Simulation summary

orthorhombic iron dinitride (Pnnm) by rVV10 (remark: doubtful: it includes the strain energy of another functional's geometry) → formation energy 0.11 eV/atom
orthorhombic La₃Bi₂Te(010) surface (Immm), 9.8 Å thick film by PBEsol → work function 3.26 eV
rhombohedral La₃AlN (R3̄m), N-site S (S_N), site fraction 1/7 by HSE06 → mean density of states in a window of roughly ±0.4 eV centred on EF 0.395 states/eV per atom
tetragonal Ag₃Cu₂(110) surface (P4/mmm), 8.0 Å thick film by r2SCAN → work function 4.31 eV
rhombohedral Ca₂Pt₃Zn (R3̄m) by r2SCAN → lattice parameter a 5.557 angstrom, lattice parameter c 12.36 angstrom
monoclinic ordered Cs₀.₂₅Rb₀.₂₅K₀.₅Cl (P2/m), neutral Cl vacancy (V_Cl) (next to 1 Cs, 3 K and 2 Rb), vs. pure elements, 32 atoms/cell by LDA (remark: doubtful: it includes the strain energy of another functional's geometry) → formation enthalpy 4.69 eV
monoclinic Zr₄Zn₂S(100) surface (C2/m), 8.9 Å thick film by r2SCAN → work function 3.64 eV
rhombohedral MoCo₃Si₄ (R3), neutral interstitial N atom (Nᵢ), vs. pure elements, 32 atoms/cell by r2SCAN → formation enthalpy 1.26 eV
rhombohedral barium hexafluororhodate(IV) (R3̄m) by MVS (remark: doubtful: the cells may differ in a second way, such as a distortion that only some of them made, so their differences needn't come from the stated change) → mean density of states in a window of roughly ±0.4 eV centred on EF 0.517 states/eV per atom, spin polarization near the Fermi level -94.24 %
tetragonal MgPt₄Pd₄ (I4/mmm) by PBEsol → formation energy -0.26 eV/atom
Tl4InBr5 (I4/m), (100) surface, 20.7 Å film by PBEsol → EA 3.29 eV
AgBS2 (P21) by r2SCAN (remark: without LO-TO splitting) → top zone-centre optical mode 911 cm-1
TaNbO5 (P2/m), Br substituting for O (site 4 of 6), 1 in 20 by HSE06 → calculated largest energy gap near the Fermi level 3.296 eV, calculated energy separation between the highest filled and lowest empty states 0.000 eV
orthorhombic SrMg₂Au (Cmcm) by r2SCAN → lattice parameter a 4.429 angstrom, b-axis lattice constant 11.37 angstrom, lattice parameter c 8.332 angstrom, density 5.275 g/cc, mean nearest-neighbor separation 2.921 angstrom, shortest interatomic distance 2.826 angstrom
hexagonal Hf₆GaBi₂ (P6̄2m) by rev-vdW-DF2 → mean density of states in a window of roughly ±0.4 eV centred on EF 0.412 states/eV per atom
Nb2VSi2 (P4/mbm), (101) surface, 12.4 Å film by r2SCAN+SOC → work function 3.92 eV
rhombohedral La₆Ir₂CoAu (R3) by MGGAC → mean density of states in a window of roughly ±0.4 eV centred on EF 0.808 states/eV per atom
Hf2ZnN (R-3m) by MACE-MPA-0 (machine-learned potential) (remark: without LO-TO splitting) → top zone-centre optical mode 324 cm-1
orthorhombic ordered CdSnAs₁.₅P₀.₅ (Fmm2) by PBEsol → average volume per atom 27.1 A^3/atom
hexagonal Ca₅Mg (P6̄2m), neutral Ca on the Mg site (Ca_Mg), Ca-rich environment, 36 atoms per supercell by PBEsol → formation enthalpy 0.13 eV
tetragonal Hf₂Cu₂Ga (P4/mbm), Ga-site Li (Li_Ga), site fraction 1/6 by PET-OMAD-S (machine-learned potential) → substitution energy 1.42 eV
tetragonal HfTa₄Nb₅(101) surface (P4/mmm), 9.7 Å thick film by r2SCAN → surface formation energy 2.41 J/m²
TiAl2 (P63/mmc), (10-10) surface, 8.8 Å film by r2SCAN → surface formation energy 1.65 J/m²
B1 zinc oxide, O-site Br (Br_O), site fraction 1/16 by LDA → calculated largest energy gap near the Fermi level 0.597 eV, calculated energy separation between the highest filled and lowest empty states 0.000 eV; vs experiment: undoped ZnO (wurtzite, P63mc): band gap = 3.2 eV